Computed values

Q: What does PBE give for Ni3Cr [R-3m] (-2.4% isotropic strain within the (0001) plane)?
A: The strain normal to the (0001) plane is 1.500 %.

Task: estimate the PBE result for hexagonal tungsten carbide [P-6m2] (-1% isotropic strain within the (0001) plane).
Answer: strain normal to the (0001) plane 0.373 %

Q: What does PBE give for Ga6P5As [P3m1] (-1% isotropic strain within the (0001) plane)?
A: The strain normal to the (0001) plane is 0.361 %.

Task: estimate the PBE+D3(BJ) result for Zn2NCl [R3m] (-1% biaxial strain in the (0001) plane).
Answer: strain normal to the (0001) plane 0.538 %

Q: What does PBEsol give for HfZr3 [P63/mmc] (+0.8% biaxial strain in the (0001) plane)?
A: The strain normal to the (0001) plane is -0.618 %.

Task: estimate the PBE result for Cu2Al3 [P-3m1] (-0.8% biaxial strain in the (0001) plane).
Answer: strain normal to the (0001) plane 0.339 %

Q: What does PBEsol give for VMnCS [P3m1] (-1.2% isotropic strain within the (0001) plane)?
A: The strain normal to the (0001) plane is 0.519 %.

Task: estimate the PBEsol result for nitratine (NaNO3) [R-3c] (+1.5% biaxial strain in the (0001) plane).
Answer: strain normal to the (0001) plane -1.671 %

Task: estimate the PBE+D3(BJ) result for ZrVS2Se2 [P-3m1] (+1.5% isotropic strain within the (0001) plane).
Answer: strain normal to the (0001) plane -0.720 %

Task: estimate the PBEsol result for Nb4HfC2N3 [R3m] (+1.6% isotropic strain within the (0001) plane).
Answer: strain normal to the (0001) plane -1.422 %

Q: What does PBEsol give for SnSi4C5 [P3m1] (+1.6% biaxial strain in the (0001) plane)?
A: The strain normal to the (0001) plane is -0.381 %.

Task: estimate the PBE result for ScGaO3 [R3c] (-1% biaxial strain in the (0001) plane).
Answer: strain normal to the (0001) plane 0.845 %

Q: What does PBE give for GeSi5N8 [R-3m] (+1.6% biaxial strain in the (0001) plane)?
A: The strain normal to the (0001) plane is -0.363 %.

Q: What does r²SCAN give for η-Hf3N2 [R-3m] (-1% isotropic strain within the (0001) plane)?
A: The strain normal to the (0001) plane is 0.614 %.

Q: What does PBE+D3(BJ) give for Bi2Te3 (bismuth telluride) [R-3m] (+0.5% isotropic strain within the (0001) plane)?
A: The strain normal to the (0001) plane is -0.547 %.

Q: What does LDA give for Ni2AuPtSi2 [P3m1] (-1.5% isotropic strain within the (0001) plane)?
A: The strain normal to the (0001) plane is 2.384 %.

Task: estimate the PBE result for wurtzite aluminum antimonide (+1.2% isotropic strain within the (0001) plane).
Answer: strain normal to the (0001) plane -0.514 %

Task: estimate the PBEsol result for WTiN2 [P-6m2] (+2% isotropic strain within the (0001) plane).
Answer: strain normal to the (0001) plane -1.293 %

Q: What does PBEsol give for Cu2Ni2Co [R3m] (-0.5% isotropic strain within the (0001) plane)?
A: The strain normal to the (0001) plane is 0.319 %.

Q: What does PBE+D3(BJ) give for nevskite (BiSe) [P-3m1] (-4.5% biaxial strain in the (0001) plane)?
A: The strain normal to the (0001) plane is 5.813 %.

Task: estimate the PBEsol result for Al2AsSb [P3m1] (-3% biaxial strain in the (0001) plane).
Answer: strain normal to the (0001) plane 1.552 %

Task: estimate the PBEsol result for GaInNAs [P3m1] (+2.4% isotropic strain within the (0001) plane).
Answer: strain normal to the (0001) plane -1.933 %

Task: estimate the PBE+D3(BJ) result for Mo2S3Se [R3m] (-1% isotropic strain within the (0001) plane).
Answer: strain normal to the (0001) plane 0.545 %

Q: What does r²SCAN give for gaspéite (nickel carbonate) (+0.5% isotropic strain within the (0001) plane)?
A: The strain normal to the (0001) plane is -0.484 %.

Task: estimate the PBEsol result for hexagonal Gd2O3 [P-3m1] (+2% biaxial strain in the (0001) plane).
Answer: strain normal to the (0001) plane -2.361 %

Task: estimate the PBE+D3(BJ) result for WSSe [P-3m1] (-2.4% isotropic strain within the (0001) plane).
Answer: strain normal to the (0001) plane 0.875 %

Q: What does PBE give for In3AlGa2P3As3 [P31m] (-1% biaxial strain in the (0001) plane)?
A: The strain normal to the (0001) plane is 0.451 %.

Q: What does PBE give for LuSi2 [P6/mmm] (+0.5% biaxial strain in the (0001) plane)?
A: The strain normal to the (0001) plane is -0.437 %.

Q: What does PBEsol give for IrMg3 [P6_3/mmc] (+4.5% isotropic strain within the (0001) plane)?
A: The strain normal to the (0001) plane is -1.657 %.

Q: What does PBEsol give for Be (beryllium) [P6_3/mmc] (+1.6% isotropic strain within the (0001) plane)?
A: The strain normal to the (0001) plane is -0.096 %.

Task: estimate the r²SCAN result for HgCd2SeTe2 [P3m1] (+0.75% isotropic strain within the (0001) plane).
Answer: strain normal to the (0001) plane -0.652 %

Q: What does LDA give for Sn2RbKO3 [R-3m] (+1.6% isotropic strain within the (0001) plane)?
A: The strain normal to the (0001) plane is -0.394 %.